Simulation summary

Task: estimate the PBEsol on HSE06 geometries result for interstitial H (charge -1; 4.8 Å into the Al0.25Ga0.75N from the interface at the Ga face (0001) of GaN; nearest its centre are H at 0.0 Å, Al at 1.8 Å and Ga at 1.8 Å) in a stack of coherent epitaxial film of Al0.25Ga0.75N on the (0001) surface of GaN (remark: atoms' shifts narrowly missed their lab check; one small model of the interface; the alloy is an ordered stand-in).
Answer: mean initial-state Ga 2p core-electron binding energy shift (ΔCEBE) induced by the defect on 2 atoms lying 3.7 Å from its centre -0.42 eV, initial-state contribution to the defect-induced Ga 2p binding-energy shift of an atom 3.8 Å from the defect's center -0.43 eV and initial-state contribution to the defect-induced Al 2p binding-energy shift of an atom 3.8 Å from the defect's center -0.42 eV

Q: What does PBEsol on HSE06 geometries give for interstitial H (charge -1; 2.7 Å into the GaN from the interface at the Ga face (0001) of GaN; nearest its centre are H at 0.0 Å, Ga at 1.8 Å and Ga at 1.9 Å) in a stack of Al2O3/GaN(0001) interface (remark: atoms' shifts narrowly missed their lab check; one small model of the interface; the glass has partly ordered)?
A: The initial-state contribution to the defect-induced Ga 2p binding-energy shift of an atom 1.8 Å from the defect's center is -0.65 eV, the initial-state contribution to the defect-induced Ga 2p binding-energy shift of an atom 1.9 Å from the defect's center is -0.60 eV, the initial-state contribution to the defect-induced Ga 2p binding-energy shift of an atom 2.0 Å from the defect's center is -0.57 eV, the defect-induced N 1s XPS binding energy shift in the initial-state approximation for the one atom of the lower-valued of 2 types located 2.3 Å from the center of the defect is -0.58 eV, the mean initial-state N 1s core-level shift (CLS) in binding energy due to the defect for 2 atoms at 2.3 Å from its centre (higher in value of 2 inequivalent sets there) is -0.52 eV and the defect-induced N 1s XPS binding energy shift in the initial-state approximation for the one atom of the lower-valued of 2 types located 2.4 Å from the center of the defect is -0.76 eV.

Task: estimate the PBEsol on HSE06 geometries result for an O vacancy with added F (charge +1; 6.0 Å into the amorphous InGaZnO4 from the interface; nearest its centre are F at 0.0 Å, Zn at 2.0 Å and In at 2.1 Å) in a stack of amorphous Al2O3 on amorphous InGaZnO4 (remark: atoms' shifts narrowly missed their lab check; one small model of the interface; includes a wider rearrangement of the stack).
Answer: initial-state contribution to the defect-induced Ga 2p binding-energy shift of an atom 3.6 Å from the defect's center 0.15 eV, initial-state contribution to the defect-induced O 1s binding-energy shift of an atom 3.7 Å from the defect's center 0.16 eV and initial-state contribution to the defect-induced Ga 2p binding-energy shift of an atom 3.7 Å from the defect's center 0.08 eV

Task: estimate the PBEsol on HSE06 geometries result for a Ga dangling bond (backed by three N) (charge +1; 0.7 Å into the Al0.25Ga0.75N from the interface at the metal face (0001) of Al0.25Ga0.75N; nearest its centre are Ga at 0.0 Å, N at 1.9 Å and N at 1.9 Å) in a stack of SiO2/Al0.25Ga0.75N (polar faces) (remark: atoms' shifts narrowly missed their lab check; one small model of the interface).
Answer: initial-state contribution to the defect-induced Ga 2p binding-energy shift of an atom 0.0 Å from the defect's center 1.35 eV, defect-induced N 1s XPS binding energy shift in the initial-state approximation for the one atom of the lower-valued of 2 types located 1.9 Å from the center of the defect 0.43 eV, change in N 1s binding energy on introducing the defect (initial-state model, single atom, higher in value of 2 kinds of site 1.9 Å from the defect centre) 0.70 eV, initial-state contribution to the defect-induced N 1s binding-energy shift of an atom 2.0 Å from the defect's center 0.97 eV, initial-state contribution to the defect-induced O 1s binding-energy shift of an atom 2.1 Å from the defect's center 1.77 eV and initial-state contribution to the defect-induced Ga 2p binding-energy shift of an atom 2.9 Å from the defect's center 1.07 eV